Simulation summary

Within DFT-PBE, Ce2Sc2Si2N (I4/mmm) is found to have a maximum local magnetic moment of 0.84 μB, a magnetic polarization J of 0.22 T, an absolute value of the spin polarization at EF of 85 % and an energetic preference for ferromagnetism over the lowest-lying alternative ordering of 3 meV per magnetic atom. Within DFT-r2SCAN, LaAg (Cmcm) is found to have a shear modulus G of 9 GPa and a Young modulus of 25 GPa. Within DFT-r2SCAN, CrAl8 (P6_3/mcm) is found to have a maximum local magnetic moment of 2.83 μB, a magnetic polarization J of 0.00 T, an absolute value of the spin polarization at EF of 0.0 % and an energetic preference for ferromagnetism over the lowest-lying alternative ordering of -104 meV per magnetic atom. Within BEEF-vdW, LaPtGe (P-6m2) (compare: structure) is found to have a BEEF-vdW formation energy of -1.063 eV per atom, a BEEF-vdW ensemble standard deviation of the formation energy of 0.099 eV per atom, a standard deviation σ of ΔE vs. the lower-energy crystal structure in the trial report of 17 meV/atom and an ensemble probability of a negative energy relative to the trial's reported lower-energy structure of 35 %.